B3LYP-D4/C-PCM gives the second intermediate in the aqueous cleavage of the Si-Si bond of Si(SiH3)(OH)2-SiH3 (a cluster model of silicon) by HF2⁻ (2 further explicit waters, etchant at 1 mol/L, associative path; at this point: with the bond broken and a new group on the center) a Si-Si distance (bond to the leaving group) of 4.158 Å, a Si-F distance (new bond) of 1.631 Å and an angle between the new bond and the bond to the leaving group of 143 degrees.

B3LYP-D4/C-PCM gives the intermediate in the aqueous oxidation of the Si-Si bond of SiF₃-SiH₃ (a cluster model of silicon) by ClO⁻ (3 further explicit waters, etchant at 1 mol/L, multistep oxidation; at this point: adduct) a Si-Si distance (bond to the leaving group) of 2.347 Å, a Si-O distance (new bond) of 1.676 Å and an angle between the new bond and the bond to the leaving group of 124 degrees.

B3LYP-D4/C-PCM gives the second transition state in the aqueous oxidation of the Si-Si bond of SiH(SiH₃)₂-SiH₃ (a cluster model of silicon) by HO₂⁻ (6 further explicit waters, etchant at 1 mol/L, multistep oxidation; at this point: 2 Si-O bonds form, Si-Si breaks and O-O breaks) a Si-Si distance (bond to the leaving group) of 2.496 Å, a magnitude of the imaginary frequency of 540 cm-1, a Si-O distance (forming bond) of 2.556 Å and an angle between the forming bond and the bond to the leaving group of 41 degrees.

B3LYP-D4/C-PCM predicts that the first intermediate in the aqueous cleavage of the Si-Si bond of Si(OH)3-SiH2SiH3 (a cluster model of silicon) by HF (3 further explicit waters, etchant at 1 mol/L, associative path; at this point: adduct) has a Si-Si distance (bond to the leaving group) of 2.353 Å, a Si-F distance (new bond) of 1.760 Å and an angle between the new bond and the bond to the leaving group of 89 degrees.

B3LYP-D4/C-PCM predicts that the second transition state in the aqueous oxidation of the Si-Si bond of SiF₃-SiH(SiH₃)₂ (a cluster model of silicon) by HO₂⁻ (3 further explicit waters, etchant at 1 mol/L, multistep oxidation; at this point: Si-O forms, Si-Si breaks, O-O breaks and H transfer) has a Si-Si distance (bond to the leaving group) of 2.495 Å and a magnitude of the imaginary frequency of 465 cm-1.

B3LYP-D4/C-PCM predicts that the first transition state in the aqueous cleavage of the Si-Si bond of SiF3-Si(GeH3)3 (a cluster model of SiGe) by OH⁻ (3 further explicit waters, etchant at 1 mol/L, associative path; at this point: Si-O forms and 2 H transfers) has a Si-Si distance (bond to the leaving group) of 2.323 Å, a magnitude of the imaginary frequency of 778 cm-1, a Si-O distance (forming bond) of 2.423 Å and an angle between the forming bond and the bond to the leaving group of 83 degrees.

B3LYP-D4/C-PCM gives the second transition state in the aqueous cleavage of the Si-Si bond of Si(OH)2-Si on an edge of a ten-atom cage cut from silicon and capped with H, as on a (100) face (a cluster model of silicon) by acid hydrolysis with H3O⁺ (3 further explicit waters, etchant at 1 mol/L, direct path with no adduct; at this point: 2 H transfers) a Si-Si distance (bond to the leaving group) of 4.050 Å and a magnitude of the imaginary frequency of 704 cm-1.

B3LYP-D4/C-PCM gives the first transition state in the aqueous oxidation of the Si-Si bond of SiF3-SiH2CH3 (a cluster model of carbon-doped silicon) by H2O2 (3 further explicit waters, etchant at 1 mol/L, multistep oxidation; at this point: Si-O forms and H transfer) a Si-Si distance (bond to the leaving group) of 2.359 Å, a magnitude of the imaginary frequency of 454 cm-1, a Si-O distance (forming bond) of 1.897 Å and an angle between the forming bond and the bond to the leaving group of 88 degrees.